First-principles data

Within r2SCAN on HSE06 geometries, an Al_{Hf}-Ta_{Hf} pair in HZO (HfZrO₄) (Pc) (polar orthorhombic phase, Hf and Zr in alternate (001) planes, charge +1, spin 1/2, about C1 symmetry, nucleus: O with 2 Hf at 2.02 to 2.22 Å and 1 Zr at 2.15 Å, 2.68 Å from the atom with the most spin) is found to have a ¹⁷O quadrupole coupling constant of 1.65 MHz and a ∫(ρ↑ − ρ↓) dV over the atom's Voronoi cell of 0.068 electrons. A Hf_{Al}-Si_{Al} pair in theta-aluminum oxide (C2/m) (charge +1, spin 1/2, on the Al site with 4 O at a mean 1.77 Å and the Al site with 6 O at a mean 1.93 Å, about Cs symmetry, nucleus: O with 3 Al at 1.78 to 1.84 Å, 3.14 Å from the atom with the most spin) was studied in r2SCAN on HSE06 geometries (remark: this charge is never the stable one), where its ¹⁷O quadrupole coupling constant equals 3.32 MHz and its ∫(ρ↑ − ρ↓) dV over the atom's Voronoi cell equals 0.085 electrons. Within PBEsol on HSE06 geometries, a Ga_{Si}-Liᵢ pair in α-quartz silica (charge -1, spin 1/2, about C1 symmetry, nucleus: O with 1 Si at 1.57 Å and 1 Ga at 1.88 Å, 1.88 Å from the atom with the most spin) (remark: this charge is never the stable one; the sign means little, as η is near 1) is found to have a ¹⁷O quadrupole coupling constant of -3.08 MHz. Within r2SCAN on HSE06 geometries, a Lu_{Hf}-Vac_{O} pair in monoclinic hafnia (charge 0, spin 1/2, on the O site with 3 Hf at a mean 2.08 Å, about C1 symmetry, nucleus: O with 3 Hf at 2.04 to 2.17 Å, 3.73 Å from the atom with the most spin) is found to have a ¹⁷O quadrupole coupling constant of 1.03 MHz and a ∫(ρ↑ − ρ↓) dV over the atom's Voronoi cell of 0.036 electrons.